Calculations on MnN2 (space group P-4m2) (double counting: following, bands: pbesol, kelvin: 600) with PBEsol+DMFT at 600 K yield a relative DMFT spectral weight of the magnetic ions at the poorer gap edge (taken as 0 for no gap or a gap set by a wide band) of 0.00 % and a DMFT average long-lived local moment per Mn atom of 0.20 μB. Calculations on Zn<sub>3</sub>Sb<sub>2</sub> (trizinc diantimonide) (space group R3m, No. 160) with the learned potential PET-MAD, at its own relaxed structure and not DFT's yield an equilibrium volume predicted by a machine-learned interatomic potential of 24.85 Å³/atom, a MLIP formation energy (MLIP-relaxed structures) of -0.027 eV atom⁻¹ and a MLIP energy above competing phases (MLIP-relaxed structures) of 41 meV/atom. As measured, Zn3Sb2 (phase not stated) has a formation enthalpy of -0.0632 eV/atom (298 K).